First-principles data

| formula | space group | case | functional | result | experiment |
|---|---|---|---|---|---|
| wurtzite cadmium sulfide | - | (10-10) biaxial strain, ε = -1% | DFT-PBEsol | lowest Γ-point phonon frequency excluding acoustic modes (imaginary reported as negative) 41.10 1/cm | - |
| Mo1 S1 Se1 | - | 2D sheet, biaxial strain ε∥ = -1% | DFT-PBEsol | lowest Γ-point phonon frequency excluding acoustic modes (imaginary reported as negative) 207.8 1/cm | - |
| inverse Heusler Mn2CoAl | F-43m | (001) biaxial strain, ε = +0.8% | MACE-MPA-0 (machine-learned potential) | lowest Γ-point phonon frequency excluding acoustic modes (imaginary reported as negative) 164.0 1/cm | - |
| O3 Sn1 Zr1 | Pm-3m | external pressure of 5 GPa | BLYP | lowest Γ-point phonon frequency excluding acoustic modes (imaginary reported as negative) -174.2 1/cm | - |
| As5 In6 P1 | P3m1 | - | DFT (LDA) | lowest Γ-point phonon frequency excluding acoustic modes (imaginary reported as negative) 27.94 1/cm | - |
| HfB2 (hafnium diboride) | P6/mmm | keeping the TaB2 lattice | DFT-r2SCAN | lowest Γ-point phonon frequency excluding acoustic modes (imaginary reported as negative) 507.5 1/cm | - |
| B1 In1 P2 | P3m1 | - | DFT-PBEsol | lowest Γ-point phonon frequency excluding acoustic modes (imaginary reported as negative) 71.06 1/cm | - |
| ScPb2TaO6 | Pmm2 | - | MACE-MPA-0+D3(BJ) (machine-learned potential) | lowest Γ-point phonon frequency excluding acoustic modes (imaginary reported as negative) -75.34 1/cm | - |
| PbZrO3 (lead zirconate) | Amm2 | external pressure of 6 GPa | PET-OMat-S (machine-learned potential) | lowest Γ-point phonon frequency excluding acoustic modes (imaginary reported as negative) -63.83 1/cm | - |
| SiO2 (silica) | P3_121 | (0001) biaxial strain, ε = +3.6% | DFT-PBEsol | lowest Γ-point phonon frequency excluding acoustic modes (imaginary reported as negative) 98.27 1/cm; relative permittivity εr (electronic contribution, averaged over directions) 2.408; directionally averaged long-wavelength refractive index 1.552; refractive index difference ne − no -0.003 | unstrained SiO2 (quartz, P3121): refractive index 1.5442 (at 589 nm, 293 K), size of the birefringence 0.009 (amethyst quartz); unstrained SiO2 (α-quartz, P3121): electronic permittivity 2.4 |
| Hf1 Si8 Ti1 Zr2 | Amm2 | - | MACE-MPA-0 (machine-learned potential) | lowest Γ-point phonon frequency excluding acoustic modes (imaginary reported as negative) 119.9 1/cm | - |
| lonsdaleite (C) | P63/mmc | +2% biaxial strain in the (0001) plane | SCC-DFTB (tight binding) | lowest Γ-point phonon frequency excluding acoustic modes (imaginary reported as negative) 565.3 1/cm | - |
| Ge3 Si1 | P3m1 | -1.5% uniaxial deformation along [0001], cell otherwise fixed | DFT-PBEsol | lowest Γ-point phonon frequency excluding acoustic modes (imaginary reported as negative) 49.12 1/cm | - |
| Cd2 Hg1 Te6 Zn3 | P3m1 | - | MACE-MPA-0+D3(BJ) (machine-learned potential) | lowest Γ-point phonon frequency excluding acoustic modes (imaginary reported as negative) 17.42 1/cm | - |
| Al2 Hg1 S4 | Fd-3m | - | SevenNet-0+D3(BJ) (machine-learned potential) | lowest Γ-point phonon frequency excluding acoustic modes (imaginary reported as negative) 71.46 1/cm | - |
| B2 AlNi | - | (111) biaxial strain, ε = +3% | PET-MAD-S 1.6 (machine-learned potential) | lowest Γ-point phonon frequency excluding acoustic modes (imaginary reported as negative) 259.2 1/cm | - |